Computed values

We ran PBE+D3(BJ) on hexagonal WMoSe₄ (P6̄m2) (+4.5% (0001) biaxial strain) and found that its mean atomic volume is 21.3 A^3/atom. We ran MACE-MPA-0 (machine-learned potential) on monoclinic Mg₅HgO₆ (C2/m) and found that its mean atomic volume is 10.6 A^3/atom.